Mo(CO)6 at Si-terminated MoSi2(112) (tetragonal polymorph) precovered by 3.6 N(CH3)2 per nm², 1.65 nm² cell; r2SCAN+rVV10//rev-vdW-DF2 (remark: the same calculation in rev-vdW-DF2 missed its lab check on clean surfaces; an adsorbed state may be short-lived; it binds differently on the clean surface); change in adsorption energy from the clean surface (positive if weaker): 0.15 eV
Al(CH3CH(CH2)CH3)3 adsorbed on Al-terminated RuAl(100) precovered with 1.9 (EtCp) per nm², 1.61 nm² cell; r2SCAN+rVV10//rev-vdW-DF2 (remark: the same calculation in rev-vdW-DF2 missed its lab check on clean surfaces; the layer rearranges into a lower form than its reference; it binds differently on the clean surface); change in adsorption energy from the clean surface (positive if weaker): 0.81 eV
Rh(EtCp)(chd) adsorbed on Rh(211) precovered with 11.2 H per nm², 1.78 nm² cell, chd: 1,3-cyclohexadiene; optB88-vdW//rev-vdW-DF2 (remark: the same calculation in rev-vdW-DF2 missed its lab check on clean surfaces; an adsorbate's ring lies on the surface, and has nearly left its metal; it binds differently on the clean surface); change in adsorption energy from the clean surface (positive if weaker): 0.86 eV
atomic H adsorbed on Ir(211) precovered with 2.2 acac per nm², 1.82 nm² cell, acac: acetylacetonate; r2SCAN+rVV10//rev-vdW-DF2 (remark: the same calculation in rev-vdW-DF2 missed its lab check on clean surfaces; the clean surface's cell may differ in width); change in adsorption energy from the clean surface (positive if weaker): 0.29 eV
SiCl4 adsorbed on Si-terminated tetragonal WSi2(112) precovered with 18.5 W per nm², 1.24 nm² cell; rev-vdW-DF2 (remark: this method missed its lab check on clean surfaces; an adsorbed state may be short-lived; it may split as it lands; the layer is metastable; it binds differently on the clean surface); change in adsorption energy from the clean surface (positive if weaker): -0.92 eV
N2H4 adsorbed on the Mo(110) surface with 2.3 preadsorbed acetylacetonate ligands per nm², 1.75 nm² cell, acac: acetylacetonate; RPBE//rev-vdW-DF2 (remark: the same calculation in rev-vdW-DF2 missed its lab check on clean surfaces; the layer has a lower arrangement that the search missed; the clean surface's cell may differ in width); change in adsorption energy from the clean surface (positive if weaker): 0.32 eV
H2O on the (10-15) surface of ruthenium precovered with 5.9 C2H5 species per nm², 1.35 nm² cell; r2SCAN+rVV10//rev-vdW-DF2 (remark: the same calculation in rev-vdW-DF2 missed its lab check on clean surfaces; the layer has a lower arrangement that the search missed; the search may have missed a lower arrangement of the layer; it binds differently on the clean surface); change in adsorption energy from the clean surface (positive if weaker): 0.57 eV
atomic I adsorbed on Ni/Si-terminated NiSi(111) precovered with 1.9 acac per nm², 1.54 nm² cell, acac: acetylacetonate; RPBE//rev-vdW-DF2 (remark: the same calculation in rev-vdW-DF2 missed its lab check on clean surfaces; the clean surface's cell may differ in width); change in adsorption energy from the clean surface (positive if weaker): 0.15 eV
SiH2I(ads) on NbSi2(10-12) (Si-term., 7.8 CH3/nm² preadsorbed), 1.53 nm² cell; rev-vdW-DF2 (remark: this method missed its lab check on clean surfaces; the surface itself rearranges; an adsorbed state may be short-lived; a bond is so stretched that an adsorbate may be little more than its pieces; may include a further rebuilding of the surface; the clean surface was searched harder than the layer); change in adsorption energy from the clean surface (positive if weaker): 1.04 eV
SiH3SiH2 adsorbed on Si-terminated CoSi2(111) precovered with 2.7 (Cp) per nm², 1.49 nm² cell; rev-vdW-DF2 (remark: this method missed its lab check on clean surfaces; the layer rearranges into a higher form than its reference, and a lower one may exist; a bond is so stretched that an adsorbate may be little more than its pieces; the search may have missed a lower arrangement of the layer; the clean surface was searched harder than the layer; the clean surface's cell may differ in width); change in adsorption energy from the clean surface (positive if weaker): 0.85 eV
ScCp3 adsorbed on Al/Sc-terminated Al3Sc(111) precovered with 10.3 Sc per nm², 2.03 nm² cell; optB88-vdW//rev-vdW-DF2 (remark: the same calculation in rev-vdW-DF2 missed its lab check on clean surfaces; an adsorbed state may be short-lived; it may split as it lands; it binds differently on the clean surface); change in adsorption energy from the clean surface (positive if weaker): -2.53 eV
SiH3SiH2SiH2 adsorbed on Si-terminated Mo3Si(110) precovered with 8.9 Si per nm², 1.35 nm² cell; optB88-vdW//rev-vdW-DF2 (remark: the same calculation in rev-vdW-DF2 missed its lab check on clean surfaces; an adsorbate has partly split); change in adsorption energy from the clean surface (positive if weaker): 0.88 eV
CO adsorbed on Si-terminated NiSi2(111) precovered with 10.4 Si per nm², 1.15 nm² cell; RPBE//rev-vdW-DF2 (remark: the same calculation in rev-vdW-DF2 missed its lab check on clean surfaces; it binds differently on the clean surface); change in adsorption energy from the clean surface (positive if weaker): 0.16 eV
SiH3SiHSiH3 adsorbed on Si-terminated MnP-type RhSi(011) (axes b < a < c) precovered with 8.8 Cl per nm², 1.58 nm² cell; optB88-vdW//rev-vdW-DF2 (remark: the same calculation in rev-vdW-DF2 missed its lab check on clean surfaces; an adsorbed state may be short-lived; an adsorbate has partly split); change in adsorption energy from the clean surface (positive if weaker): 0.33 eV
SiH3SiH2SiH2 adsorbed on (100)-oriented, Co/Si-terminated CoSi after prior adsorption of 3.4 CH2CHCH2 per nm², 1.17 nm² cell; RPBE//rev-vdW-DF2 (remark: the same calculation in rev-vdW-DF2 missed its lab check on clean surfaces; the layer rearranges into a higher form than its reference, and a lower one may exist; an adsorbate has partly split; an adsorbed state may be short-lived); change in adsorption energy from the clean surface (positive if weaker): 2.71 eV
Al(CH3)2Cl adsorbed on Al-terminated θ-CuAl2(001) precovered with 1.1 iPr-amd per nm², 1.83 nm² cell, iPr-amd: N,N'-diisopropylacetamidinate; RPBE//rev-vdW-DF2 (remark: the same calculation in rev-vdW-DF2 missed its lab check on clean surfaces; the clean surface's cell may differ in width); change in adsorption energy from the clean surface (positive if weaker): 0.44 eV
TiI4 adsorbed on Al-terminated γ-TiAl(110) precovered with 17.5 Al per nm², 1.37 nm² cell; rev-vdW-DF2 (remark: this method missed its lab check on clean surfaces; an adsorbed state may be short-lived; it may split as it lands; it binds differently on the clean surface); change in adsorption energy from the clean surface (positive if weaker): -1.08 eV
TaCl5 on the Si-terminated (10-12) surface of TaSi2 precovered with 13.8 H/nm², 1.53 nm² cell; optB88-vdW//rev-vdW-DF2 (remark: the same calculation in rev-vdW-DF2 missed its lab check on clean surfaces; the clean surface was searched harder than the layer; it binds differently on the clean surface); change in adsorption energy from the clean surface (positive if weaker): 0.55 eV
Al(N(CH3)2)3 adsorbed on Al/Ni-terminated NiAl(110) precovered with 8.5 CO per nm², 1.64 nm² cell; r2SCAN+rVV10//rev-vdW-DF2 (remark: the same calculation in rev-vdW-DF2 missed its lab check on clean surfaces; it binds differently on the clean surface); change in adsorption energy from the clean surface (positive if weaker): 2.07 eV